Simulation summary

Q: What does EAM (force field) give for FePtCo (P3m1)?
A: The lowest optical phonon at the zone centre (negative if imaginary) is 75.56 cm⁻¹.

Q: What does PET-OMAD-S (machine-learned potential) give for LaCsS$_{2}$ (R$\bar{3}$m)?
A: The lowest optical phonon at the zone centre (negative if imaginary) is 53.77 cm⁻¹.

Q: What does PET-MAD-S 1.6+D3(BJ) (machine-learned potential) give for CrWS$_{2}$Se$_{2}$ (P3m1) (-3% biaxial strain in the (0001) plane, other dimensions held)?
A: The lowest optical phonon at the zone centre (negative if imaginary) is 19.29 cm⁻¹.

Q: What does GFN1-xTB (tight binding) give for GaB$_{3}$N$_{2}$As$_{2}$ (Cm)?
A: The lowest optical phonon at the zone centre (negative if imaginary) is -101.3 cm⁻¹.

Task: estimate the PET-MAD-S 1.6+D3(BJ) (machine-learned potential) result for WGa$_{3}$Al$_{3}$O$_{12}$ (R3).
Answer: lowest optical phonon at the zone centre (negative if imaginary) 155.2 cm⁻¹

Q: What does PBE+D3(BJ) give for a 2D sheet of tin disulfide (+3% biaxial strain in its plane)?
A: The lowest optical phonon at the zone centre (negative if imaginary) is 188.1 cm⁻¹.

Q: What does PET-OMat-S (machine-learned potential) give for hcp yttrium?
A: The lowest optical phonon at the zone centre (negative if imaginary) is 77.26 cm⁻¹.

Task: estimate the r²SCAN result for BiMgK (P4/nmm).
Answer: lowest optical phonon at the zone centre (negative if imaginary) 57.69 cm⁻¹

Q: What does PET-OMat-S (machine-learned potential) give for hexagonal rhenium diboride (P6$_{3}$/mmc) (-1% uniaxial strain along [1-100])?
A: The lowest optical phonon at the zone centre (negative if imaginary) is 150.3 cm⁻¹.

Task: estimate the PBE result for ordered Hg$_{0.5}$Mg$_{0.5}$Se$_{0.5}$Te$_{0.5}$ (Pmm2).
Answer: lowest optical phonon at the zone centre (negative if imaginary) 28.91 cm⁻¹

Task: estimate the MACE-MPA-0 (machine-learned potential) result for Mg$_{3}$SSe$_{2}$ (I$\bar{4}$m2).
Answer: lowest optical phonon at the zone centre (negative if imaginary) 74.34 cm⁻¹

Q: What does rigid-ion Morse (force field) give for Ca2ZrTiO6 (P4mm) (remark: doubtful: it relaxed to a cell whose proportions differ from the given one's by over 8%)?
A: The lowest optical phonon at the zone centre (negative if imaginary) is -187.2 cm⁻¹.

Task: estimate the PBEsol result for anti-K2NiF4-type Sr$_{4}$Sb$_{2}$O (+4.5% shear strain between [100] and [001]).
Answer: lowest optical phonon at the zone centre (negative if imaginary) -40.80 cm⁻¹

Q: What does PET-OMAD-S (machine-learned potential) give for CuMg4As3 (P-6m2)?
A: The lowest optical phonon at the zone centre (negative if imaginary) is -138.1 cm⁻¹.

Q: What does RPBE give for 3C-SiC (F-43m) (-2.4% uniaxial strain along [001])?
A: The lowest optical phonon at the zone centre (negative if imaginary) is 773.6 cm⁻¹.

Task: estimate the PBEsol result for silver sulfide bromide (R32).
Answer: lowest optical phonon at the zone centre (negative if imaginary) -48.66 cm⁻¹

Q: What does PBEsol give for Pt$_{2}$ThGe$_{2}$ (I4/mmm)?
A: The lowest optical phonon at the zone centre (negative if imaginary) is -50.23 cm⁻¹.

Task: estimate the PBE result for cadmium sulfide (P6$_{3}$mc).
Answer: lowest optical phonon at the zone centre (negative if imaginary) 20.59 cm⁻¹

Q: What does GFN1-xTB (tight binding) give for MoW$_{2}$NbS$_{8}$ (Pmm2)?
A: The lowest optical phonon at the zone centre (negative if imaginary) is 20.32 cm⁻¹.

Q: What does PBE give for CuAgCl$_{2}$ (R$\bar{3}$m)?
A: The lowest optical phonon at the zone centre (negative if imaginary) is -67.18 cm⁻¹.

Q: What does PBEsol give for NiPtCo$_{2}$Si$_{4}$ (Pm)?
A: The lowest optical phonon at the zone centre (negative if imaginary) is 119.0 cm⁻¹.

Task: estimate the rigid-ion Morse (force field) result for CoMn$_{2}$O$_{3}$ (P$\bar{3}$m1) (remark: doubtful: it relaxed to a cell whose proportions differ from the given one's by over 8%).
Answer: lowest optical phonon at the zone centre (negative if imaginary) 122.6 cm⁻¹

Task: estimate the PBEsol result for ordered HgSe$_{0.8}$Te$_{0.2}$ (I$\bar{4}$m2) (-2% uniaxial strain along [001]).
Answer: lowest optical phonon at the zone centre (negative if imaginary) 15.06 cm⁻¹

Task: estimate the SevenNet-l3i5 (machine-learned potential) result for copper gallium oxide (R3m).
Answer: lowest optical phonon at the zone centre (negative if imaginary) 65.99 cm⁻¹